Calculated properties

tungsten telluride (WTe2), isolated sheet, bilayer, 0° twist, Te atop Te / LDA / ionization energy: 4.9 eV
Bi2SeTe2, isolated sheet / r2SCAN / ionization energy: 5.6 eV